When HfNbSi₂ in Pmc2₁ is calculated with DFT (r2SCAN), the interband ε2 (3 eV) is 14 and the interband ε2 (5 eV) is 12. When La₂NiIn₈ in P4/mmm is calculated with DFT (r2SCAN), the plasma frequency is 4.37 eV, the rms Fermi velocity is 6.37 ×10⁵ m/s, the resistivity times mean free path is 18.0 ×10⁻¹⁶ Ω m², the lowest plasma frequency is 3.23 eV, the highest plasma frequency is 4.84 eV and the resistivity times mean free path along best axis is 15.0 ×10⁻¹⁶ Ω m².